Simulation summary

Task: estimate the PBE+D3(BJ) result for wurtzite AlAs (under biaxial strain of +2% in the (0001) plane).
Answer: energy relative to the unstrained cell 8.806 meV/atom and mean in-plane stress, positive in tension 3.046 GPa

Task: estimate the PBE+D3(BJ) result for trigonal CdHgSeTe (space group #156) (-1% uniaxial deformation along [0001]).
Answer: energy relative to the unstrained cell 0.450 meV/atom and uniaxial stress, positive in tension -0.450 GPa

Task: estimate the PBE result for orthorhombic HfZrO4 (space group #65) (under biaxial strain of +1.5% in the (001) plane).
Answer: energy relative to the unstrained cell 5.793 meV/atom and mean in-plane stress, positive in tension 4.827 GPa

Q: What does PBE give for cubic CsCdCl3 (space group Pm-3m) (+1.5% biaxial strain in the (001) plane)?
A: The energy relative to the unstrained cell is 2.266 meV/atom and the mean in-plane stress, positive in tension is 0.776 GPa.